Computed values

HSE06 gives thulium oxyorthosilicate (Tm2SiO5) [#14] (remark: 4f levels left out) a calculated band gap of 6.5 eV.
HSE06 predicts that molybdenum(III) oxide (Mo2O3) [#60] has a largest atom-resolved magnetic moment of 0.94 Bohr magnetons and a magnetization of 0.00 T.
DD-RSH-CAM with spin-orbit coupling predicts that C4N8O12SeTeY12 [#164] has a calculated band gap of 1.8 eV.
r2SCAN gives Bi4Al5Ir3O18 [P2] a cell volume per atom of 13 Å³ per atom.
r2SCAN+rVV10 predicts that Li4CaAs2 [R-3m] has a cell volume per atom of 18 Å³ per atom.
r2SCAN gives AsCu3MoSe3 [#36] a ρ_calc of 5.70 g/cc, an energy above the convex hull of competing phases of 11 meV/atom and a cohesion energy of 3.80 eV per atom.
r2SCAN gives the (103) surface of Ti5Re3OsPd [P4/mmm] a surface energy σ of 2.9 J/m2.
r2SCAN gives AsCsGe2Rh4 [#129] a cell volume per atom of 21 Å³ per atom.